DFT results

crystal & symmetry & case & method & remark & result \\
\hline
NbRuP & Pnma & - & BEEF-vdW & - & density of states within about 0.4 eV of the Fermi level 0.437 states/eV per atom \\
Sn4AsSeS2 & P2/m & - & PBEsol & - & density of states within about 0.4 eV of the Fermi level 0.378 states/eV per atom \\
δ-Pd2Al3 & P-3m1 & - & mBEEF & - & density of states within about 0.4 eV of the Fermi level 0.233 states/eV per atom \\
VFe4Au & F-43m & - & r2SCAN & doubtful & density of states within about 0.4 eV of the Fermi level 0.576 states/eV per atom; spin polarisation near the Fermi level -49.15 %; largest spin moment on one atom 2.685 μB \\
YCu6O8Cl & Fm-3m & - & HSE06 & - & density of states within about 0.4 eV of the Fermi level 0.364 states/eV per atom \\
Au$_{4}$Ag$_{3}$CdIn & Cm & - & LDA (VWN) & - & density of states within about 0.4 eV of the Fermi level 0.306 states/eV per atom \\
CoNiAgSb4 & C2/m & - & MVS & - & density of states within about 0.4 eV of the Fermi level 0.492 states/eV per atom \\
LaRh$_{2}$GaGe & I4mm & $\mathrm{Zn_{Ga}}$, 1 in 5 & HSE06 & - & density of states within about 0.4 eV of the Fermi level 0.385 states/eV per atom \\
Ba$_{2}$Au$_{3}$InGa$_{4}$ & P$\bar{4}$m2 & neutral $\mathrm{Ga_{Au}}$ (4-fold site), 30-atom cell & PBEsol & - & density of states within about 0.4 eV of the Fermi level 0.475 states/eV per atom \\
B11 TiCu & - & $\mathrm{Li_{Cu}}$, 25% Li & HSE06 & - & density of states within about 0.4 eV of the Fermi level 0.460 states/eV per atom \\
La$_{2}$AgAuGa$_{4}$ & Amm2 & - & HSEsol+SOC & - & density of states within about 0.4 eV of the Fermi level 0.279 states/eV per atom \\
Mg$_{7}$InSn$_{2}$ & I4/mmm & neutral $\mathrm{Mg_{Sn}}$, 30-atom cell & HSE06 & - & density of states within about 0.4 eV of the Fermi level 0.258 states/eV per atom \\